Simulation summary

[DFT-HSE06] interstitially incorporated O₂ molecule in amorphous indium-gallium oxide (In:Ga molar ratio of 3:1), at a site beside a void where it rests at charge 0 as a triplet O2 molecule, with O bonded to In at 2.64 Å, and O bonded to In at 2.51 Å, In at 2.51 Å, Fermi level at the conduction band minimum, against O2 gas (remark: a learned potential made the glass; not checked against measurements, and a related check on crystals missed; without dispersion; one site in one model): E^f (q = 0) = 1.65 eV
[DD-PBE0] self-trapped holes (a peroxide at charge +2) in amorphous In-Ga-Zn oxide (In:Ga:Zn = 1:3:6), on atoms within a few Å of an O site at the top of the valence band, originally bonded to Ga at 1.87 Å, Zn at 1.94 Å, Zn at 1.95 Å, Zn at 2.24 Å, Fermi level at the conduction band minimum, against the perfect film (remark: a learned potential made the glass; not checked against measurements, and a related check on crystals missed; one site in one model): E^f (q = +2) = 4.69 eV